When ordered SrHf0.5Zr0.5O3 (P4/mmm) is calculated with PBE+D3(BJ), the bulk modulus K is 161 GPa.